At the revTPSS level, monoclinic CoPd3SiGe3 (space group Pm) shows a density of states within about 0.2 eV of the Fermi level of 0.285 states/eV per atom.